Within BLYP, ordered Sn₀.₇₅Si₀.₂₅O₂ [Cmmm] is found to have a computed band gap of 1.15 eV.